Compound & Symmetry & Method & Remark & Result & measured \\
\hline
barium antimonate (10$\bar{1}$2) [P$\bar{3}$1m]/silver pertechnetate (001) [I4$_1$/a] interface & - & r2SCAN+rVV10 with HSE06 band edges & - & valence-band offset (BaSb$_2$O$_6$ minus AgTcO$_4$) -0.611 eV; conduction-band offset (BaSb$_2$O$_6$ minus AgTcO$_4$) 1.74 eV & - \\
Fm-3m CdO(100) on P21/m Zn3Mo2O9(001) & - & r2SCAN+rVV10 & - & work of separation (WoS) 1.09 J/m^2; shortest interfacial contact distance 1.99 angstrom; interfacial dipole -1.22 eV & - \\
Bi$_3$Se$_4$(0001) [R$\bar{3}$m]/tungsten trioxide (001) [P4/nmm] interface & - & r2SCAN+rVV10 & - & shortest interfacial contact distance 2.25 angstrom; interfacial dipole -1.68 eV & - \\
Bi$_2$Te$_2$Se(0001) [R$\bar{3}$m]/bismuth selenide (0001) [R$\bar{3}$m] interface & - & r2SCAN+rVV10 with HSE06 band edges & - & valence-band offset (Bi$_2$Te$_2$Se minus Bi$_2$Se$_3$) 0.435 eV; conduction-band offset (Bi$_2$Te$_2$Se minus Bi$_2$Se$_3$) 0.510 eV & - \\
magnesium chloride (0001) [P$\bar{3}$m1]/zinc metasilicate (100) [C2/c] interface, fit 3 & - & r2SCAN+rVV10 & - & work of separation (WoS) 0.338 J/m^2; shortest interfacial contact distance 2.53 angstrom; interfacial dipole -0.676 eV & - \\
silver(111) [Fm$\bar{3}$m] on a boron arsenide (111)A [F$\bar{4}$3m] substrate, fit 3 & - & r2SCAN+rVV10 with HSE06 band edges & this method failed a lab check: a barrier's change between two metals on one substrate & electron injection barrier 1.26 eV; hole injection barrier 0.494 eV & - \\
Ni(001) on MgO(110) (rock salt structure) & - & r2SCAN+rVV10 & this method failed a lab check: a work of adhesion's change between two substrates & interfacial cleavage energy 2.37 J/m^2; effective work of adhesion min(W$_{sep}$, 2γ_metal) 2.37 J/m^2; contact angle θ 101 deg & Ni on MgO: work of adhesion 0.788 J/m² (liquid metal, sessile drop) \\
sodium fluoride (100) [Fm$\bar{3}$m]/calcium peroxide (001) [I4/mmm] interface & - & r2SCAN+rVV10 & - & work of separation (WoS) 0.697 J/m^2; shortest interfacial contact distance 2.19 angstrom; interfacial dipole -1.15 eV & - \\
Hf$_4$Ta$_2$AlC$_5$ & P$\bar{3}$m1, #164 & r2SCAN meta-GGA & - & formation energy -0.88 eV/atom & - \\
Fm-3m Au(111) on Fd-3m Bi2Sn2O7(110) & - & r2SCAN+rVV10 with HSE06 band edges & this method failed a lab check: a barrier's change between two metals on one substrate & electron injection barrier 1.11 eV; hole injection barrier 2.40 eV & - \\
P6/mmm LaZn5(0001) on Cmcm YGe3(010) & - & r2SCAN+rVV10 & - & shortest interfacial contact distance 2.40 angstrom & - \\
CdIn$_2$GeN$_4$ & Pmn2$_1$, #31 & r2SCAN meta-GGA & - & calculated density 6.81 g/cm³; energy relative to competing phases -3 meV atom⁻¹; cohesive energy E$_c$ 3.72 eV/atom & - \\
rhenium(0001) in contact with lithium niobate (11$\bar{2}$0) (lithium niobate type) & - & r2SCAN+rVV10 & this method failed a lab check: a work of adhesion's change between two substrates & interfacial cleavage energy 1.65 J/m^2; effective work of adhesion min(W$_{sep}$, 2γ_metal) 1.65 J/m^2; contact angle θ 119 deg & - \\
Ge$_2$ON$_2$(100) [Cmc2$_1$]/zinc orthostannate (011) [Imma] [spinel (111)] interface & - & r2SCAN+rVV10 with HSE06 band edges & - & valence-band offset (Ge$_2$ON$_2$ minus Zn$_2$SnO$_4$) 0.366 eV; conduction-band offset (Ge$_2$ON$_2$ minus Zn$_2$SnO$_4$) 2.01 eV & - \\
gold(100) [Fm$\bar{3}$m]/calcium oxide (100) [Fm$\bar{3}$m] interface, fit 2 & - & r2SCAN+rVV10 & this method failed a lab check: work of separation & work of separation (WoS) 0.885 J/m^2 & - \\
calcium hafnium oxide & R$\bar{3}$, #148 & r2SCAN meta-GGA & - & calculated density 6.56 g/cm³; energy relative to competing phases 31 meV atom⁻¹; cohesive energy E$_c$ 7.02 eV/atom & - \\